| crystal | space group | case | method | remark | result | experimental value |
|---|---|---|---|---|---|---|
| (100)-oriented tetragonal YRh2Ga2 surface | P4/nmm | 6.3-Å-thick slab | LDA | - | work function 4.17 eV | - |
| tetragonal Ti2Pd2Au2InAl | P-4m2 | - | AM05 | - | density of states within about 0.4 eV of the Fermi level 0.601 states/eV per atom | - |
| (100)-oriented triclinic PdSeI2 surface | P-1 | 12.3-Å-thick slab | HSE06 | - | computed smallest direct gap 0.686 eV | - |
| trigonal Mg3RhPt2In3 | P31m | neutral Mg on the In site, 54-atom supercell, referenced to the pure elements | PBEsol | - | formation energy -0.03 eV | - |
| magnesium metasilicate post-perovskite | - | Bi on the Si site, with 16.7% bismuth | PBEsol | doubtful: the cell isn't fully relaxed | computed widest gap near the Fermi level 2.613 eV; computed gap between filled and empty levels 0.000 eV | undoped MgSiO3 (enstatite, Pbca): band gap 8.8 eV (300 K, normal-incidence specular reflectance) |
| trigonal Mg9Zr3Zn2Cu22 | P31m | two widely spaced dopants | r2SCAN | - | density of states within about 0.4 eV of the Fermi level 0.391 states/eV per atom; interaction energy of the pair (negative for attraction) 0.002 eV | - |
| (010)-oriented orthorhombic Pb5Se3Te2 surface | Immm | 12.5-Å-thick slab | LDA | - | ionization potential 4.68 eV | - |
| monoclinic CdGa4P4S | Cm | - | HSE06 | - | computed band gap 2.37 eV | - |